Q: What does HSE06 (partly with r²SCAN force constants) + T-matrix give for As at the Sn position in rutile SnO2 in P42/mnm (in the q = +1 charge state) (remark: not checked against measurements; the defect's scattering is probably a little low; a charged defect's resonance can depend on the cell's size)?
A: The first (lowest) phonon-scattering resonance frequency, from phase shifts, whether sharp or broad is 4.7 THz.

Q: What does HSE06 (partly with r²SCAN force constants) + T-matrix give for Sr at the Zn position in wurtzite ZnO in P63mc (zero net charge) (remark: not checked against measurements)?
A: The first (lowest) phonon-scattering resonance frequency, from phase shifts, whether sharp or broad is 2.0 THz.